Simulation summary

compound & space group & system & theory & result \\
\hline
PbSnTe2 & - & (110) film, about 10 Å thick ({100} on the underlying cubic axes), with Zn for the outermost Sn & DFT (PBEsol) & work function 4.8 eV \\
Hf2S & P63/mmc & neutral O interstitial, 24-atom cell & DFT (PBE) & largest shift of a host atom 0.079 Å \\